TiTaSb (I4/mmm), (001) surface, 14.3 Å film; HSE (remark: doubtful: it includes the strain energy of another functional's geometry); surface energy 0.86 J/m²
orthorhombic Pt-Al compound Pt₂Al (Pnma), (1 0 0) facet, 8.1 Å thick; mBEEF (remark: doubtful: it includes the strain energy of another functional's geometry); surface energy 1.97 J/m²
orthorhombic Al₃PAs₂ (Imm2), (0 1 0) facet, 6.0 Å thick; r²SCAN; surface energy 0.94 J/m²
Fr2Na3Br5 (C2/m), (010) surface, 9.3 Å film; r²SCAN; surface energy 0.21 J/m²